DFT results

Hf₂AlGe₄ (P-4m2), Nb-on-Hf substitution (Nb_{Hf}), 1/8 substitution by DFT (LDA) (remark: doubtful: it includes the strain energy of another functional's geometry) → substitution energy 0.52 eV
Pd₃S₄ (Fd-3m), Se-on-S substitution (Se_{S}), 1/32 substitution by PET-MAD-S 1.6 (machine-learned potential) → substitution energy 0.11 eV
Ag₂Cu (P-3m1), Au-on-Ag substitution (Au_{Ag}) (site 2 of 3), 1/24 substitution by DFT-PBEsol → substitution energy -0.18 eV
In3BiTe4 (Pmmn), Mg substituting for In (site 2 of 2), 1 in 12 by DFT (LDA) (remark: doubtful: it includes the strain energy of another functional's geometry) → substitution energy -0.91 eV
YSc₄N₅ (R-3m), O-on-N substitution (O_{N}) (site 1 of 3), 1/15 substitution by DFT-PBEsol (remark: doubtful) → substitution energy -3.23 eV
ZrSn₂Se₆, Sb-on-Se substitution (Sb_{Se}) in a sheet, 1/24 substitution by DFT-r2SCAN → substitution energy 1.50 eV
NbCo₂ (Fd-3m), Ru-on-Nb substitution (Ru_{Nb}), 1/8 substitution by PET-OMat-S (machine-learned potential) → substitution energy 0.17 eV
ScPdCuSn (F-43m), Al-on-Sn substitution (Al_{Sn}), 1/8 substitution by DFT-HSE06 (remark: doubtful: it includes the strain energy of another functional's geometry) → substitution energy 0.03 eV
TaMoSi₂C₄ (P3m1), Sc-on-Mo substitution (Sc_{Mo}), 1/4 substitution by rev-vdW-DF2 (remark: doubtful: it includes the strain energy of another functional's geometry) → substitution energy -1.22 eV
PdIn (C2/m), Pb-on-In substitution (Pb_{In}) (next to 5 In and 6 Pd), 1/15 substitution by DFT-PBEsol → substitution energy 0.60 eV
Mn₂CoSn (F-43m), Cr-on-Mn substitution (Cr_{Mn}) (next to 4 Mn and 4 Sn), 1/16 substitution by r²SCAN+rVV10 (remark: doubtful: it includes the strain energy of another functional's geometry) → substitution energy 0.53 eV
NaLaHf₂O₆ (Imm2), Sb-on-Hf substitution (Sb_{Hf}), 1/8 substitution by DFT-PBEsol (remark: doubtful) → substitution energy 7.40 eV
Sr3V2O8 (R-3m), S substituting for O (5-fold site), 1 in 32 by DFT-PBEsol → substitution energy 3.10 eV
Ca₂YPt₉ (C2/m), Sc-on-Ca substitution (Sc_{Ca}), 1/6 substitution by DFT-r2SCAN → substitution energy -0.06 eV
MgCo2V2O8 (C2/m), Ge substituting for V, 1 in 4 by DFT-PBEsol → substitution energy 3.15 eV
AgGa2Se4 (I-4), Zn substituting for Ga (site 2 of 2), 1 in 10 by DFT (LDA) (remark: doubtful: it includes the strain energy of another functional's geometry) → substitution energy 0.84 eV